transition-state theory on ωB97M-V//r²SCAN+rVV10 predicts that Mo(CO)6 adsorbed on a full inhibitor layer of (dimethylamino)dimethyl(octyl)silane (bound by SiMe2(nOct)(NMe2) + H* → SiC10H23* + C2H7N; 2.7 per nm²), less one molecule per cell, on amorphous Al₂O₃ with 7.2 OH/nm² (1.11 nm² surface unit cell) (remark: not checked against measurements; one patch of a glass that a learned potential made; the slab has a lower form; with estimated vibrations) has an Arrhenius activation energy of molecular desorption at 250 °C of 0.49 eV, a common logarithm of k_des in s⁻¹ for the molecularly adsorbed species leaving intact at 150 °C of 10.5, a common logarithm of k_des in s⁻¹ for the molecularly adsorbed species leaving intact at 250 °C of 11.7 and a common logarithm of k_des in s⁻¹ for the molecularly adsorbed species leaving intact at 350 °C of 12.4. transition-state theory on HSE06-D3(BJ)//r²SCAN+rVV10 gives (cyclopentadienyl)tris(dimethylamido)zirconium adsorbed on amorphous SiO2 with 4.1 OH per nm² (1.45 nm² cell) (remark: not checked against measurements; one patch of a glass that a learned potential made; the slab has a lower form) an Arrhenius activation energy of molecular desorption at 250 °C of 1.31 eV, a common logarithm of k_des in s⁻¹ for the molecularly adsorbed species leaving intact at 150 °C of 5.8, a common logarithm of k_des in s⁻¹ for the molecularly adsorbed species leaving intact at 250 °C of 8.8, a common logarithm of k_des in s⁻¹ for the molecularly adsorbed species leaving intact at 350 °C of 10.8 and a common logarithm of k_des in s⁻¹ for the molecularly adsorbed species leaving intact at 450 °C of 12.3. transition-state theory on ωB97M-V//r²SCAN+rVV10 gives methanesulfonic acid adsorbed on amorphous Si₃N₄ film surface with NH₂ and NH site densities of 4.3 and 4.3 nm⁻², respectively (1.16 nm² surface unit cell) (remark: not checked against measurements; one patch of a glass that a learned potential made; the slab has a lower form) an Arrhenius activation energy of molecular desorption at 250 °C of 0.99 eV, a common logarithm of k_des in s⁻¹ for the molecularly adsorbed species leaving intact at 150 °C of 5.7, a common logarithm of k_des in s⁻¹ for the molecularly adsorbed species leaving intact at 250 °C of 8.0, a common logarithm of k_des in s⁻¹ for the molecularly adsorbed species leaving intact at 350 °C of 9.5 and a common logarithm of k_des in s⁻¹ for the molecularly adsorbed species leaving intact at 450 °C of 10.6. transition-state theory on r²SCAN+rVV10 predicts that bis(ethylcyclopentadienyl)ruthenium adsorbed on a full inhibitor layer of chlorotrimethylsilane (bound by SiMe3Cl → SiC3H9* + Cl*; 2.2 per nm²), less one molecule per cell, on TiN (100), bare (1.78 nm² surface unit cell) (remark: not checked against measurements; with estimated vibrations) has an Arrhenius activation energy of molecular desorption at 250 °C of 1.48 eV, a log10 of the desorption prefactor of the molecularly adsorbed species in s⁻¹ at 250 °C of 18.2, a common logarithm of k_des in s⁻¹ for the molecularly adsorbed species leaving intact at 150 °C of 0.6, a common logarithm of k_des in s⁻¹ for the molecularly adsorbed species leaving intact at 250 °C of 4.0 and a common logarithm of k_des in s⁻¹ for the molecularly adsorbed species leaving intact at 350 °C of 6.2. transition-state theory on rev-vdW-DF2//r²SCAN+rVV10 gives bis(tert-butylimido)bis(dimethylamido)molybdenum adsorbed on clean ruthenium (0001) surface (1.57 nm² surface unit cell) (remark: this method missed its lab check on desorption) an Arrhenius activation energy of molecular desorption at 250 °C of 3.40 eV, a common logarithm of k_des in s⁻¹ for the molecularly adsorbed species leaving intact at 150 °C of -16.6, a common logarithm of k_des in s⁻¹ for the molecularly adsorbed species leaving intact at 250 °C of -8.8, a common logarithm of k_des in s⁻¹ for the molecularly adsorbed species leaving intact at 350 °C of -3.6 and a common logarithm of k_des in s⁻¹ for the molecularly adsorbed species leaving intact at 450 °C of 0.1. transition-state theory on optB88-vdW//r²SCAN+rVV10 gives tricarbonyl(trimethylenemethane)ruthenium adsorbed on a full inhibitor layer of ethanol (bound by EtOH → C2H5O* + ½ H2; 4.2 per nm²), less one molecule per cell, on clean platinum (111) surface (1.67 nm² surface unit cell) (remark: not checked against measurements; with estimated vibrations) an Arrhenius activation energy of molecular desorption at 250 °C of 0.68 eV, a common logarithm of k_des in s⁻¹ for the molecularly adsorbed species leaving intact at 150 °C of 9.4, a common logarithm of k_des in s⁻¹ for the molecularly adsorbed species leaving intact at 250 °C of 11.0 and a common logarithm of k_des in s⁻¹ for the molecularly adsorbed species leaving intact at 350 °C of 12.0. transition-state theory on optB88-vdW//r²SCAN+rVV10 predicts that aniline adsorbed on bare Cu(111) (0.88 nm² cell) (remark: not checked against measurements) has an Arrhenius activation energy of molecular desorption at 250 °C of 0.86 eV, a common logarithm of k_des in s⁻¹ for the molecularly adsorbed species leaving intact at 150 °C of 6.9, a common logarithm of k_des in s⁻¹ for the molecularly adsorbed species leaving intact at 250 °C of 8.9, a common logarithm of k_des in s⁻¹ for the molecularly adsorbed species leaving intact at 350 °C of 10.2 and a common logarithm of k_des in s⁻¹ for the molecularly adsorbed species leaving intact at 450 °C of 11.1. transition-state theory on HSE06-D3(BJ)//r²SCAN+rVV10 gives tetrakis(dimethylamido)hafnium adsorbed on a full inhibitor layer of acetylacetone (enol) (bound by Hacac + OH* → C5H7O2* + H2O; 2.0 per nm²) on amorphous TiO₂ with 4.1 OH/nm² (1.46 nm² surface unit cell) (remark: not checked against measurements; one patch of a glass that a learned potential made; with estimated vibrations) an Arrhenius activation energy of molecular desorption at 250 °C of 1.14 eV, a common logarithm of k_des in s⁻¹ for the molecularly adsorbed species leaving intact at 150 °C of 10.4 and a common logarithm of k_des in s⁻¹ for the molecularly adsorbed species leaving intact at 250 °C of 13.0. transition-state theory on HSE06-D3(BJ)//r²SCAN+rVV10 gives CF3COOH adsorbed on amorphous HfO₂ with 6.7 OH/nm² (1.19 nm² surface unit cell) (remark: not checked against measurements; one patch of a glass that a learned potential made) an Arrhenius activation energy of molecular desorption at 250 °C of 1.04 eV, a common logarithm of k_des in s⁻¹ for the molecularly adsorbed species leaving intact at 150 °C of 5.8, a common logarithm of k_des in s⁻¹ for the molecularly adsorbed species leaving intact at 250 °C of 8.2, a common logarithm of k_des in s⁻¹ for the molecularly adsorbed species leaving intact at 350 °C of 9.8 and a common logarithm of k_des in s⁻¹ for the molecularly adsorbed species leaving intact at 450 °C of 10.9. transition-state theory on optB88-vdW//r²SCAN+rVV10 predicts that HfCl4 adsorbed on a full inhibitor layer of acetylacetone (enol) (bound by Hacac + OH* → C5H7O2* + H2O; 3.0 per nm²), less one molecule per cell, on hydroxylated monoclinic ZrO₂(1̄11) facet bearing 4.5 bridging OH groups per square nanometer (1.33 nm² surface unit cell) (remark: not checked against measurements; the reference layer relaxed to a lower form; with estimated vibrations) has an Arrhenius activation energy of molecular desorption at 250 °C of 1.88 eV, a common logarithm of k_des in s⁻¹ for the molecularly adsorbed species leaving intact at 150 °C of -5.1, a common logarithm of k_des in s⁻¹ for the molecularly adsorbed species leaving intact at 250 °C of -0.8 and a common logarithm of k_des in s⁻¹ for the molecularly adsorbed species leaving intact at 350 °C of 2.1. transition-state theory on rev-vdW-DF2//r²SCAN+rVV10 predicts that CF3COOH adsorbed on clean molybdenum (110) surface (1.12 nm² surface unit cell) (remark: this method missed its lab check on desorption) has an Arrhenius activation energy of molecular desorption at 250 °C of 2.06 eV, a common logarithm of k_des in s⁻¹ for the molecularly adsorbed species leaving intact at 150 °C of -6.0, a common logarithm of k_des in s⁻¹ for the molecularly adsorbed species leaving intact at 250 °C of -1.3, a common logarithm of k_des in s⁻¹ for the molecularly adsorbed species leaving intact at 350 °C of 1.9 and a common logarithm of k_des in s⁻¹ for the molecularly adsorbed species leaving intact at 450 °C of 4.1. transition-state theory on rev-vdW-DF2//r²SCAN+rVV10 predicts that trichloro(cyclopentadienyl)hafnium adsorbed on a full inhibitor layer of bis(dimethylamino)dimethylsilane (bound by SiMe2(NMe2)2 → SiC4H12N* + C2H6N*; 1.3 per nm²), less one molecule per cell, on clean tungsten (110) surface (1.48 nm² surface unit cell) (remark: not checked against measurements; the inhibitors move aside, over an unknown barrier; with estimated vibrations) has an Arrhenius activation energy of molecular desorption at 250 °C of 1.91 eV, a common logarithm of k_des in s⁻¹ for the molecularly adsorbed species leaving intact at 150 °C of -4.1, a common logarithm of k_des in s⁻¹ for the molecularly adsorbed species leaving intact at 250 °C of 0.3 and a common logarithm of k_des in s⁻¹ for the molecularly adsorbed species leaving intact at 350 °C of 3.2. transition-state theory on ωB97M-V//r²SCAN+rVV10 predicts that tetrakis(dimethylamido)hafnium adsorbed on a full inhibitor layer of butanethiol (bound by BuSH + OH* → C4H9S* + H2O; 3.1 per nm²), less one molecule per cell, on amorphous Ta₂O₅ with 4.7 OH/nm² (1.27 nm² surface unit cell) (remark: not checked against measurements; one patch of a glass that a learned potential made; the slab has a lower form; with estimated vibrations) has an Arrhenius activation energy of molecular desorption at 250 °C of 1.62 eV, a common logarithm of k_des in s⁻¹ for the molecularly adsorbed species leaving intact at 150 °C of 4.5, a common logarithm of k_des in s⁻¹ for the molecularly adsorbed species leaving intact at 250 °C of 8.2 and a common logarithm of k_des in s⁻¹ for the molecularly adsorbed species leaving intact at 350 °C of 10.7.